Formula	Case	Theory	Remark	²⁹Si a_iso [MHz]	Anisotropic ²⁹Si hyperfine constant b (A∥ = a + 2b) [MHz]
diamond cubic Si	vacancy-hydrogen pair (V_Si–H_i), charge 0, spin 1/2, about Cs symmetry, nucleus: Si with 4 Si at 2.35 to 2.36 Å, 3.81 Å from the atom with the most spin, mean of 2 alike	r²SCAN on HSE06 geometries	the isotropic part lacks core polarization	-32.1	-4.87